Q: What does r2SCAN + spin-orbit coupling give for Rb3MnH5 (I4/mcm)?
A: The Mn orbital moment for magnetization along the c axis is 0.002 μ_B and the orbital moment per Mn atom (M ∥ a) is 0.002 μ_B.

Q: What does r2SCAN + spin-orbit coupling give for Bi2MnGeS6 (R3, rhombohedral)?
A: The Mn orbital moment for magnetization along [−0.31 1 0.03] is 0.002 μ_B and the Mn orbital moment for magnetization along [1 0.72 −0.12] is 0.002 μ_B.

Q: What does r2SCAN + spin-orbit coupling give for Sc2Mn3Co (C2/m)?
A: The μ_orb of Co (spins ∥ b) is 0.020 μ_B, the orbital moment μL of Sc with magnetisation parallel to [101] is -0.004 μ_B and the orbital moment μL of Co with magnetisation parallel to [101] is 0.022 μ_B.

Q: What does r2SCAN + spin-orbit coupling give for MnSnVF6 (P-31c, trigonal)?
A: The Mn orbital moment for magnetization along the c axis is 0.002 μ_B and the orbital moment μL of Mn with magnetisation parallel to [1 −1 0] is 0.002 μ_B.

Q: What does r2SCAN + spin-orbit coupling give for Zr3Fe8In (R3m, rhombohedral)?
A: The In orbital moment for magnetization along the c axis is 0.002 μ_B and the orbital moment per In atom (M ∥ a) is 0.004 μ_B.

Q: What does r2SCAN + spin-orbit coupling give for ZrNi12 (I4/mmm, tetragonal)?
A: The Zr orbital moment for magnetization along the c axis is -0.008 μ_B and the orbital moment per Zr atom (M ∥ a) is -0.007 μ_B.

Q: What does r2SCAN + spin-orbit coupling give for CsCrBr3 (C2/c)?
A: The orbital moment μL of Cr with magnetisation parallel to [3 0 −1] is 0.000 μ_B and the Cr orbital moment for magnetization along [0.27 0 1] is 0.004 μ_B.

Q: What does r2SCAN + spin-orbit coupling give for V2RuGa (Immm)?
A: The orbital moment per Ru atom (M ∥ a) is 0.020 μ_B, the μ_orb of V (spins ∥ b) is -0.018 μ_B and the μ_orb of Ru (spins ∥ b) is 0.017 μ_B.

Task: estimate the r2SCAN + spin-orbit coupling result for Rb2CuFeCl6 (Fm-3m, cubic).
Answer: Fe orbital moment for magnetization along the c axis 0.039 μ_B and orbital moment per Fe atom (M ∥ a) 0.040 μ_B

Task: estimate the r2SCAN + spin-orbit coupling result for Heusler Ir2MnAl (Fm-3m).
Answer: orbital moment μL of Ir with magnetisation parallel to [1 1 −1] -0.008 μ_B, orbital moment μL of Mn with magnetisation parallel to [1 1 −1] 0.057 μ_B, orbital moment μL of Ir with magnetisation parallel to [1 −1 0] 0.006 μ_B and orbital moment μL of Mn with magnetisation parallel to [1 −1 0] 0.059 μ_B

Task: estimate the r2SCAN + spin-orbit coupling result for CoMn2Se4 (C2/m, monoclinic).
Answer: Co orbital moment for magnetization along [0.39 0 1] 0.055 μ_B, Mn orbital moment for magnetization along [0.39 0 1] 0.023 μ_B and μ_orb of Mn (spins ∥ b) 0.024 μ_B

Q: What does r2SCAN + spin-orbit coupling give for MnPt5Bi (P4/mmm, tetragonal)?
A: The Mn orbital moment for magnetization along the c axis is 0.029 μ_B and the orbital moment per Mn atom (M ∥ a) is 0.020 μ_B.

Task: estimate the r2SCAN + spin-orbit coupling result for Sr10CuRu4O20 (I4/m).
Answer: Cu orbital moment for magnetization along the c axis 0.005 μ_B, Ru orbital moment for magnetization along the c axis 0.016 μ_B, Cu orbital moment for magnetization along [1 0.57 0] 0.069 μ_B and Ru orbital moment for magnetization along [1 0.57 0] 0.024 μ_B

Task: estimate the r2SCAN + spin-orbit coupling result for Fe3Ir (P2/m, monoclinic).
Answer: μ_orb of Ir (spins ∥ b) 0.106 μ_B and Ir orbital moment for magnetization along [0.13 0 1] 0.110 μ_B

Task: estimate the r2SCAN + spin-orbit coupling result for MnPt9In2 (P4/mmm, tetragonal).
Answer: Mn orbital moment for magnetization along the c axis 0.029 μ_B and orbital moment per Mn atom (M ∥ a) 0.031 μ_B

Task: estimate the r2SCAN + spin-orbit coupling result for CuGaCr4S8 (F-43m).
Answer: Cr orbital moment for magnetization along the c axis -0.016 μ_B and orbital moment per Cr atom (M ∥ a) -0.016 μ_B